At the HSE06 hybrid DFT level, CuMg₆O₈Zn (space group P4/mmm, tetragonal) shows a computed band gap of 0.79 eV.
According to HSE06 hybrid DFT, AsBa₂CuP (space group Cmc2₁, orthorhombic) has a computed band gap of 0.00 eV.
At the r2SCAN meta-GGA level, BF₄Sn (space group P2₁/c, monoclinic) shows an absorption of a small sphere in water (400 to 700 nm) of 23 μm²/μm³ and an absorption of a small sphere in water (700 to 1350 nm) of 4.6 μm²/μm³.
According to r2SCAN meta-GGA, cubic O₆Pb₂ScTa (space group Fm3̄m, cubic) has a r2SCAN gap without the coupling of 3.07 eV.
At the r2SCAN meta-GGA level, antiperovskite CSc₃Tl shows a shear modulus of 90.1 GPa, a Young's modulus of 210 GPa, a Poisson ratio of 0.17, a density of 6.25 g/cm³, a hydrostatic bulk modulus of 105 GPa and a universal anisotropy index of 0.01.
According to r2SCAN meta-GGA, Mo₈TaW₃ (space group Cmmm, orthorhombic) has a states at the Fermi level of 0.46 per eV per atom.
At the r2SCAN meta-GGA level, AsPt₅Zr (space group P4/mmm, tetragonal) shows a states at Fermi level with spin-orbit coupling of 0.41 per eV per atom.
At the r2SCAN meta-GGA level, As₄PdPt₃Sr₂ (space group P4̄m2, tetragonal) shows a reflectance (450 nm) of 31 %, a reflectance (550 nm) of 47 %, a reflectance (633 nm) of 58 % and a reflectance (650 nm) of 61 %.
At the r2SCAN meta-GGA level, B₆H₆K₂ (space group Fm3̄m, cubic) shows a distance to the next valence band of 0.00 eV.
According to r2SCAN meta-GGA, BaF₂₂Sb₂Xe₅ (space group Fmmm, orthorhombic) has an electron mass (along b) of 1.3 m_e, an electron mass (along c) of 1.4 m_e and an electron mass (along a) of 2.3 m_e.
At the r²SCAN+U level, GaMgMnO₄ (space group P4₁22, tetragonal) shows a mean electron effective mass of 3.10 m_e.
According to r2SCAN meta-GGA, Ca5AuGa4 (space group P4/mmm) has a plasma frequency of 5.68 eV, a rms Fermi velocity of 7.98 ×10⁵ m/s, a resistivity times mean free path of 12.9 ×10⁻¹⁶ Ω m², a lowest plasma frequency of 4.94 eV, a highest plasma frequency of 6.02 eV and a resistivity times mean free path along best axis of 11.4 ×10⁻¹⁶ Ω m².